According to r2SCAN meta-GGA, intergranular diffusion of N along the Σ5 (001) twist grain boundary of fcc Rh (remark: this method missed its lab check) has an activation energy including any defect formation (along [310]) of 1.18 eV, an activation energy including any defect formation (along [-130]) of 1.03 eV, an activation energy in the easiest direction minus the bulk's of -0.20 eV and an activation energy in the easiest direction minus the bulk's, plus the segregation energy of -1.23 eV.
At the harmonic transition-state theory on rev-vdW-DF2 level, the reaction Hf(MeCp)2(CH3)* → Hf(MeCp)2* + CH3* on Si-terminated HfSi(210) (axes b < c < a) (remark: this method missed its lab check on barriers) shows a log10 of the forward rate constant in s⁻¹ (200 °C) of 2.1, a log10 of the forward rate constant in s⁻¹ (300 °C) of 3.9, a log10 of the forward rate constant in s⁻¹ (400 °C) of 5.1 and a log10 of the backward rate constant in s⁻¹ (300 °C, per site at unit coverages) of 10.4.
At the ωB97M-V/SMD//B3LYP-D4 level, the attack of OH⁻ on SiF3-CH2CH2SiH3 (a cluster representing SiC or SiCO) with Si–C cleavage in water (3 further explicit waters, etchant at 1 mol/L, an alternative to the lowest path found, associative path) (remark: this method missed its lab check; rough, as a constrained structure stands in for a saddle) shows a Gibbs energy barrier at 25 °C (largest rise from the reactants or any minimum reached first) of 147.7 kJ/mol.
At the HISS level, the N_O defect in magnesium oxide (net spin 0 μB at charge +3 and 1 μB at charge +2) (remark: it has rearranged away from the named sites; a lower electronic state was found; one charge is never the lowest (negative U); such values missed their lab check) shows a relaxation energy (charge +3, from the geometry of charge +2) of 2.58 eV and a relaxation energy (charge +2, from the geometry of charge +3) of 4.94 eV.
According to RPBE//rev-vdW-DF2, H–H bond cleavage (H2* → 2 H*) on Ir(111) at a Cp precoverage of 2.5 per nm² (1.61 nm² cell) (remark: the saddle is mainly another motion than the bond's breaking) has an activation barrier from the adsorbed reactant of 0.38 eV, a reverse activation barrier from the separately adsorbed products of 0.97 eV and an energy of the transition state relative to the gas-phase reactant of 0.38 eV.
According to r²SCAN+rVV10, one adsorbed silver atom at a step with a triangular microfacet (B type) on the (0001) surface of hafnium (remark: this method missed its lab check on metal adatoms; the slab's magnetism may be an artefact) has an adsorption energy at the step's foot, from the free atom (negative if bound) of -3.678 eV.
According to r²SCAN+rVV10, Ca-Nb co-doped m-ZrO2 (P21/c), 6.25 cat% Ca and 12.5 cat% Nb (stress-free, one quasi-random Zr26Nb4Ca2O64 cell) (remark: not checked against measurements) has a mean optical permittivity of 4.99.
At the r²SCAN ΔSCF on HSE06 geometries level, an O atom (bonded to 2 Ga at 1.81 to 1.89 Å and 1 Zn at 1.92 Å; 3.8 Å from the defect's centre; 5.7 Å into the amorphous InGa3Zn2O8 from the other interface) at an O vacancy with added 2 H (charge +2; 5.9 Å into the amorphous InGa3Zn2O8 from the interface) in a stack of amorphous HfO2 on amorphous InGa3Zn2O8 (remark: atoms' shifts narrowly missed their lab check; one small model of the interface; includes a wider rearrangement of the stack; atoms move off their sites; the passivant doesn't stay bonded at the defect) shows a core-level O 1s binding-energy shift (relative to the same atom without the defect) of -0.19 eV.
According to PBEsol on r²SCAN geometries, Ge on Si's site in RuSi (space group Pm-3m) (rich limits set by the pure elements or spontaneous vacancies, ignoring other compounds) (remark: not checked against measurements) has a solution energy (Ru-rich, Ge from bulk Ge) of 0.02 eV and a solution energy (Si-rich, Ge from bulk Ge) of 0.94 eV.
According to rev-vdW-DF2, the band of the In-O stretch of O bonded to two Ga and In (mixed with the Ga-O stretch of O bonded to two Ga and In; skeletal bend at Ga bonded to five O; one mode per cell) at the reacting site before the step O-GaMe2* + H2O → O-GaMe(OH)* + CH4 (earlier: GaMe3 binds at O-H and loses Me as CH4) on a-InGaZnO4 with 6.9 surface OH sites per nm² (1.2 nm² cell) (remark: such values missed their lab check in r2SCAN+rVV10; one small patch, and a learned potential made the glass) has a harmonic wavenumber of 639 cm-1.
According to HISS, the Li_i-Ti_Hf complex in monoclinic hafnia (net spin 0 μB at charge +1 and 1 μB at charge 0) has a mass-weighted displacement ΔQ between the charge states (+1/0) of 2.43 amu^½ Å and a largest displacement of an atom between the charge states (+1/0) of 0.16 Å.
At the r²SCAN on r²SCAN+rVV10 geometries level, a C atom (in a molecule with no bond to the surface; bonded to 2 H, N and C; one of 4 alike) of intact adsorbed Zr(NEtMe)4 on α-cristobalite SiO2(101) with 2.4 OSiMe3 and 2.4 OH per nm² (coverage 0.61 per nm²) (remark: one of several forms of this termination) shows a Bader charge of C (ground state) of 0.45 e, a Bader charge of C (with the core hole, counting its charge) of -0.71 e, an adsorbate's gain of Bader electrons with the core hole (which overstates the charge transfer) of 0.04 and a range of the initial-state C 1s shifts over the like atoms (highest less lowest) of 0.14 eV.
According to r2SCAN meta-GGA, a pair of fluorine atoms substituting for ruthenium in off-center positions in hexagonal ruthenium (space group #194) (96-site supercell, 3.73 Å apart, on lattice sites 3.79 Å apart, sharing no host neighbours, each F beside 3 Ru) (remark: this method missed its lab check on indium's pairs in Cu and Ag; may include binding to the vacancy beside F) has a binding energy (positive if they attract) of 0.003 eV.
At the RPBE on r²SCAN geometries level, tantalum diffusion by exchange with a vacancy in orthorhombic titanium disilicide (space group #63) (on Ti's site, paired with a vacancy of Ti, axes a < c < b, rich limits set by the pure elements or spontaneous vacancies, ignoring other compounds) (remark: the same calculation in r2SCAN missed its lab check; an upper bound; diffusion in real samples may be far faster) shows an activation energy of diffusion with equilibrium vacancies (Ti-rich) of 7.35 eV and an activation energy of diffusion with equilibrium vacancies (Si-rich) of 5.98 eV.
At the RPBE ΔSCF on r²SCAN+rVV10 geometries level, a C atom (bonded to 3 H and N; one of 6 alike) of intact adsorbed HfCp(NMe2)3 on pristine copper (100) substrate (coverage 0.99 per nm²) (remark: its lab check passed, but had no case like this) shows a core-level C 1s binding energy (from the Fermi level, calibrated to one measured line) of 285.73 eV.
At the PBE0-D3(BJ)/SMD//B3LYP-D4 level, hydrolysis of the Ga–N bond in the GaN cluster model GaF2(H2O)-NHGa(OH)2(H2O) by H2O in aqueous solution (3 further explicit waters, in pure water, hydrolysis) (remark: this method missed its lab check; the change with temperature is unreliable; the metal has fewer neighbors than in many solids, so may react far more easily than its film; the metal may hold too few waters; ωB97M-V's barriers on metals are below measured ones; forms with a further bridge, which can be much lower, were left out) shows a log10 of the Eyring rate per bond in s⁻¹ (80 °C, in pure water) of 4.7 and a log10 of the Eyring rate per bond in s⁻¹ (160 °C, in pure water) of 4.5.